Task: estimate the r2SCAN meta-GGA result for rhombohedral AgLi7O4 (space group R-3m).
Answer: calculated smallest direct gap 3.138 eV

Task: estimate the mBJ result for monoclinic Ge6SSe2Te3 (space group C2/m) (at 1.5 GPa).
Answer: calculated smallest direct gap 0.403 eV

Q: What does HSE06 hybrid DFT give for rhombohedral Cd2TiSnO6 (space group R3) (+2% biaxial strain in the (0001) plane, other dimensions held)?
A: The calculated smallest direct gap is 3.667 eV.

Task: estimate the r2SCAN meta-GGA result for cubic germanium nitride (space group I-43d) (-0.75% biaxial strain in the (111) plane).
Answer: calculated smallest direct gap 2.578 eV